1. reaction Ni(iPr-dad)2(g) + 2 SiH3CH3(g) → NiSi2(s) + 8/3 CH3C(CH2)NH2(g) + 4/3 CH2CNH(g) + 11/3 C2H4(g) + 10/3 H2(g), iPr-dad: 1,4-diisopropyl-1,4-diazabutadiene: RPBE//rev-vdW-DF2 (remark: this method missed its lab check, putting depositions too far uphill) reaction energy (electronic) 3.42 eV, thermodynamic driving force as ΔG of reaction at 200 °C, each gas at 1 bar -3.23 eV, thermodynamic driving force as ΔG of reaction at 300 °C, each gas at 1 bar -4.48 eV, thermodynamic driving force as ΔG of reaction at 400 °C, each gas at 1 bar -5.73 eV